DFT-LDA gives SrMn2Sn2 (space group I4/mmm) (remark: doubtful: it includes the strain energy of another functional's geometry) a heat of formation of -0.01 eV per atom.
DFT (PBEsol) gives Rb6Au2IBr3 (space group C2) (in the unit cell of Cs6Au2IBr3) (remark: without LO-TO splitting) a maximum zone-center phonon frequency (no LO-TO splitting) of 76 1/cm.
HSE12s gives NaHgSbO4 (space group I-4) (remark: doubtful: it relaxed to a cell whose proportions differ from the given one's by over 8%) a cell volume per atom of 18.8 Å³ per atom.
DD-r²SCANH gives tetragonal bismuthyl iodide a calculated electronic band gap of 2.59 eV. In the lab, BiOI (P4/nmm) shows a band gap of 1.7 eV (matlockite, indirect, approximate value).